First-principles data

[r²SCAN+rVV10] metal-ferroelectric-metal stack of (001)-oriented P4mm PbZr₀.₅Ti₀.₅O₃ and Cr(001) electrodes at zero bias, 17 cation planes thick, ending in (Zr,Ti)O2, ordered alloy, bcc Cr strained to fit the film, abrupt single-domain model (remark: not checked against measurements; carriers spilled into the film in r2SCAN+rVV10, so barriers and fields reflect a pinned band edge, not the interface): out-of-plane polarization at the film center normalized to the bulk value = 95 %
[r²SCAN+rVV10] ferroelectric Pca2_1 HfO₂(111) film sandwiched between Ru(0001) electrodes under short-circuit conditions, 6 cation planes thick, hcp Ru strained to fit the film, abrupt single-domain model, polarization counted from cubic fluorite, with 1 O added for each outermost cation at its top interface, polarized toward the top interface (remark: not checked against measurements): out-of-plane polarization at the film center normalized to the bulk value = 124 %